First-principles data

Within DFT (PBE), the (010) surface plane of orthorhombic TiIrSi2 (Pmc21) (slab thickness = 9.3 Å) is found to have a workfunction of 4.9 eV.

The (101) surface plane of tetragonal RuNi (P4/mmm) (slab thickness = 6.4 Å) was studied in DFT (PBEsol), where its workfunction equals 5.2 eV.

Within WC, the (110) surface plane of cubic AuAlGa (F-43m) (slab thickness = 10.6 Å) is found to have a workfunction of 4.6 eV.

Within DFT-LDA, the (100) surface plane of orthorhombic NiCu2 (Immm) (slab thickness = 6.2 Å) is found to have a workfunction of 4.9 eV.

Within DFT (PBEsol), the (11-20) surface plane of rhombohedral ordered Ta0.5Nb0.5C (R-3m) (slab thickness = 6.3 Å) is found to have a workfunction of 4.2 eV.

Cl incorporated on the Te sublattice (Cl_{Te}) (site 2 of 4) in a sheet of ordered W0.5Mo0.5Te2 (substituted fraction x = 1/24) was studied in DFT (PBE), where its workfunction equals 4.4 eV.

The (11-20) surface plane of 211 MAX phase Zr2AlC (slab thickness = 8.2 Å) was studied in DFT (PBEsol), where its workfunction equals 3.0 eV.

Within PBE+D4, the (100) surface plane of tetragonal ordered Ga0.8Al0.2As (I-4) (slab thickness = 4.5 Å) is found to have a workfunction of 4.6 eV.

Within r2SCAN+rVV10, the (100) surface plane of orthorhombic ThFe2CSi (Cmcm) (slab thickness = 5.8 Å) (remark: doubtful) is found to have a workfunction of 4.0 eV.

A free-standing 2D crystal of CdI2-type FeBr2 (P-3m1) (4 layers thick) was studied in DFT-LDA, where its workfunction equals 5.6 eV.

Within DFT (PBEsol), the (111) surface of L12 Ni3Fe (Pm-3m) (4.0 Å film) is found to have a workfunction of 5.1 eV.

Within DFT (PBEsol), a slab cut parallel to the (10-10) plane of Mg2PtSi (roughly 7 angstroms thick, using the ordered phase's crystallographic axes, outermost magnesium atoms replaced by indium) is found to have a workfunction of 4.3 eV.

Within DFT (PBEsol), the (100) surface plane of monoclinic PtCu2 (C2/m) (slab thickness = 4.0 Å) is found to have a workfunction of 5.0 eV.

A free-standing 2D crystal of TiWS2Se2 was studied in optB86b-vdW, where its workfunction equals 5.9 eV.

The (001) surface plane of tetragonal Mg4Sb2O (I4/mmm) (slab thickness = 21.6 Å) was studied in vdW-DF, where its workfunction equals 4.1 eV.

Within DFT (PBE), the (110) surface plane of cubic Li2AgCd (F-43m) (slab thickness = 4.6 Å) is found to have a workfunction of 3.5 eV.

Within DFT (PBE), the (110) surface plane of B2 HfRu (Pm-3m) (slab thickness = 11.3 Å) is found to have a workfunction of 4.3 eV.

Within DFT (PBE), the (010) surface of RuIrGe2 (Pmn21) (11.8 Å film) is found to have a workfunction of 4.8 eV.

Within r2SCAN meta-GGA, the (100) surface plane of orthorhombic AgCuAl2 (Imm2) (slab thickness = 7.3 Å) is found to have a workfunction of 4.3 eV.

Within DFT-LDA, the (010) surface plane of monoclinic Ni3In2Sb2 (Cm) (slab thickness = 6.1 Å) is found to have a workfunction of 4.7 eV.

A slab cut parallel to the (10-10) plane of NbN (≈10-Å-thick layer) was studied in DFT (PBEsol), where its workfunction equals 3.7 eV.

Within DFT-LDA, the (11-20) surface plane of hexagonal ordered Hf0.5Zr0.5N (P-6m2) (slab thickness = 6.2 Å) is found to have a workfunction of 4.0 eV.

A free-standing 2D crystal of trigonal ZrSeTe (P-3m1) (3 layers thick) was studied in PBE+D2 (remark: doubtful), where its workfunction equals 4.9 eV.

The (111) surface plane of CaF2-type CoSi2 (slab thickness = 15.3 Å) was studied in DFT (PBEsol), where its workfunction equals 5.1 eV. Experiment gives CoSi2 (Fm-3m) a work function of 4.4 eV (approximate mid-value of reported values).

Within r2SCAN meta-GGA, a slab cut parallel to the (100) plane of NbSiAs (≈10 Å thick, As → Sn substitution at the outermost As sites) is found to have a workfunction of 4.4 eV.

The (100) surface plane of orthorhombic Pt2GaSb (Pmn21) (slab thickness = 7.6 Å) was studied in DFT (PBEsol), where its workfunction equals 4.7 eV.

Within DFT-LDA, the (0001) surface plane of hexagonal Ru3Ga (P63/mmc) (slab thickness = 4.3 Å) is found to have a workfunction of 5.1 eV.

Within DFT (PBE), the (110) surface plane of tetragonal RuNiAl2 (P4/mmm) (slab thickness = 4.2 Å) is found to have a workfunction of 4.8 eV.

The (100) surface plane of monoclinic TiW2 (C2/m) (slab thickness = 15.7 Å) was studied in DFT (PBE), where its workfunction equals 3.7 eV.

Within DFT (PBE), the (010) surface plane of orthorhombic Ti2NbN3 (Immm) (slab thickness = 8.6 Å) is found to have a workfunction of 2.8 eV.

Within DFT (PBE), the (10-10) surface plane of trigonal CV2 (P-3m1) (slab thickness = 7.5 Å) is found to have a workfunction of 2.8 eV.

Within DFT (PBE), a slab cut parallel to the (11-20) plane of CrNbC2 (roughly 7 angstroms thick, using the ordered phase's crystallographic axes, outermost chromium atoms replaced by zirconium) (remark: doubtful) is found to have a workfunction of 3.4 eV.